Computed values

beta-Ge3N4 | PBE+D3(BJ) | ΔHf -0.03 eV/atom [expt.: Ge3N4 (phase not stated): formation enthalpy = -61.9 kJ/mol (298 K)]